First-principles data

Crystal & Symmetry & Functional & Result \\
\hline
ScPd$_2$Ge$_3$ (scandium palladium germanide) & I4/mmm, #139 & r2SCAN & ρλ product along the least favorable axis 87.7 ×10⁻¹⁶ Ω m² \\
Nb-Co-Ru-Ga compound NbCoRuGa & F-43m, #216 & r2SCAN & shear modulus μ 81.0 GPa; Young's modulus 216 GPa; negative ratio of transverse to axial strain 0.33; calculated density 9.56 g/cm^3; incompressibility K 216 GPa; universal elastic anisotropy index 0.86 \\